First-principles data

When an isolated pair of neutral Li and Cr atoms (lowest electronic state found, head-on collision, by centre-of-mass energy) is calculated with scalar-relativistic Hartree-Fock (remark: not checked against measurements), the distance of closest approach (at 1 eV) is 1.994 Å, the distance of closest approach (at 3 eV) is 1.608 Å, the distance of closest approach (at 10 eV) is 1.194 Å, the distance of closest approach (at 30 eV) is 0.904 Å, the distance of closest approach (at 100 eV) is 0.629 Å and the distance of closest approach (at 300 eV) is 0.4198 Å. When an isolated pair of neutral Hf and Bi atoms (lowest electronic state found, head-on collision, by centre-of-mass energy) is calculated with scalar-relativistic PBE0 (remark: not checked against measurements), the distance of closest approach (at 300 eV) is 1.033 Å, the distance of closest approach (at 1000 eV) is 0.783 Å and the distance of closest approach (at 3000 eV) is 0.590 Å.